Compound & Case & Functional & Remark & Solution energy with bulk gallium as the reference state [eV] & Incorporation energy relative to an isolated Ga atom [eV] \\
\hline
extra gallium atom in phosphosilicate glass with a 1:8 P-to-Si ratio & +2 charge state, Fermi level at the middle of the gap, averaged over supercells using the most stable site in each & DFT-r2SCAN & not checked against measurements; the glass is a bond-switching model & 3.13 & 0.29 \\